Task: estimate the r2SCAN+rVV10 result for the reaction O-InMe2* + NH3 → O-InMe(NH2)* + CH4 (co-reactant's ligand exchange; following O-H* + InMe3 → O-InMe2* + CH4; the grafted In is bonded to one O and one OH of the surface) on silanol-terminated SiO2(101) in the α-cristobalite structure, α_OH = 4.9 OH/nm² (single silanols only) (1.63 nm² supercell).
Answer: length of the new In-N bond in the product 2.09 Å and length of the new H-O bond in the product 1.03 Å